PBEsol run on α-Ga2O3, point defect Fe_i, q = +2, 4 unpaired spins finished: iron–oxygen distance for the 6 closest oxygen neighbors = 2.06 angstrom, longitudinal force constant Φ_L(Fe–O) for the 6 O atoms nearest to Fe = 4.8 eV/Å², iron–gallium distance for the 2 closest gallium neighbors = 2.32 angstrom, longitudinal force constant Φ_L(Fe–Ga) for the 2 Ga atoms nearest to Fe = 8.8 eV/Å²
HSE06 run on rhombohedral GaInZnO4 [R3m, #160], point defect Fe_i, ordered structure, charge state +3, 5 unpaired electrons finished: d_NN(Fe–O) = 1.95 angstrom, radial force constant of the shortest Fe–O pair = 6.1 eV/Å², iron–oxygen separation for the 2nd to 3rd closest neighbouring oxygen atoms = 1.96 angstrom, Fe–O stretching force constant for the 2nd to 3rd nearest O atoms = 5.6 eV/Å², separation between iron and its 4th closest neighboring oxygen atom = 2.22 angstrom, k_stretch(Fe–O) for the 4th nearest O = -1.1 eV/Å²